Calculated properties

formula & case & functional & remark & core-level In 3d binding-energy shift (relative to its element's mean in the defect-free film) [eV] \\
\hline
amorphous InGaZnO$_4$ & In atom (with a share of the trapped electrons; neighbours O at 2.13, 2.16, 2.26, 2.34 and 2.47 Å; nearest metal In at 2.96 Å; 3.86 Å from the defect) at an O vacancy holding one H (charge -1; as H on metal; the missing O was bonded to 3 In; nearest metals In at 1.9 Å, In at 2.0 Å, In at 2.2 Å, Zn at 3.0 Å and In at 3.1 Å) & r2SCAN ΔSCF & not checked against measurements; a learned potential made the glass; it may ionize in a larger cell; metals trap two of the electrons, and in HSE06 such forms are almost never as stable as charge +1; without the cell's charged background, about 0.2 eV higher per unit of positive charge & -0.08 \\